We ran HISS+SOC on the (010) facet of Hg2MgSeTe2 [Cm] (4.5 Å film) and found that its ionization energy is 6.09 eV. We ran r2SCAN+rVV10 on the (11-20) surface of MgNi4P2 [R-3m] (5.6 Å film) and found that its work function is 4.66 eV. We ran DFT-PBEsol on Nb2CP MAX phase and found that its density of states within about 0.4 eV of the Fermi level is 0.342 states/eV per atom. When NiPt5GeSi2 [Amm2] is calculated with DFT-r2SCAN, the lattice constant a is 3.562 Å, the lattice constant b is 11.50 Å, the lattice constant c is 6.382 Å, the density is 14.77 g/cm³, the mean distance to the nearest neighbour is 2.391 Å and the shortest distance between two atoms is 2.314 Å. We ran DFT-r2SCAN on a neutral As vacancy (site 3 of 7) in In5Ga2As7 [R3m] (42-atom cell) (remark: doubtful: the moment doesn't fit the electron count, so bands are partly filled on this k-mesh) and found that its net spin moment of the cell is 0.556 μB and its largest spin moment on one atom is 0.060 μB. When a neutral nitrogen interstitial in Ga3In2N5 [Cm] (30-atom cell, from the pure elements) is calculated with DFT-r2SCAN, the formation energy is 3.60 eV. When the (001) surface of V11Ru [Immm] (12.5 Å film) is calculated with DFT-HSE06, the density of states within about 0.2 eV of the Fermi level is 0.843 states/eV per atom. We ran DFT-HSE06 on the (010) facet of TaVO4 [P2_1/c] (9.4 Å film) and found that its mean distance to the nearest neighbour is 1.910 Å, its distance between the film's outermost nuclei is 9.110 Å and its shortest distance between two atoms is 1.837 Å. We ran PET-OMat-S (machine-learned potential) on MgY2Se3 [I4/mmm] and found that its lowest optical phonon at the zone centre (negative if imaginary) is 61.72 cm⁻¹. When gold replacing cobalt (next to 4 Al, 4 Co and 4 Ta) in Al3Co3NbTa [P4mm] (1 in 12) is calculated with r2SCAN+rVV10 (remark: doubtful: it includes the strain energy of another functional's geometry), the substitution energy is -0.06 eV. We ran DFT-PBEsol on the (010) facet of NiY2Ge6 [Amm2] (4.0 Å film) and found that its calculated band gap is 0.00 eV. We ran DFT-PBEsol on a neutral boron monovacancy (3-fold site) in CaB2S4 [Cc] (42-atom cell, from the pure elements) and found that its formation energy is 2.24 eV. We ran PBEsol+DMFT on the (010) facet of Al3Mn2Si2 [Cm] (6.0 Å film) and found that its largest lasting moment of a d shell in the paramagnet is 2.424 μB and its largest instantaneous moment of a d shell is 2.876 μB. We ran r2SCAN+D3(BJ)-ATM on the (10-10) facet of InZr3 [P6_3/mmc] (10.8 Å film) and found that its surface energy is 1.95 J/m². When a 2D form of SiTe [Cmc2_1] (3 layers) is calculated with DFT (LDA), the calculated smallest direct gap is 0.297 eV. We ran DFT-r2SCAN on the (001) facet of Ga4Cu4Ca3 [I-43m] (11.1 Å film) and found that its surface energy is 1.29 J/m².